DFT results

compound; case; functional; remark; ΔE‡ from the separately adsorbed reactants [eV]
the reaction CH2C* + O* → CHC* + OH* on Mo(321); -; optB88-vdW//rev-vdW-DF2; the same calculation in rev-vdW-DF2 missed its lab check; 1.38
the reaction Ru(acac)* + H* → Ru* + Hacac* on Ru(10-11); Hacac: acetylacetone (enol), acac: acetylacetonate; rev-vdW-DF2; "this method missed its lab check; close to its periodic image, so may depend on the cell's size; the saddle is only one stage's, and another may be higher; DFT didn't follow the whole path"; 1.58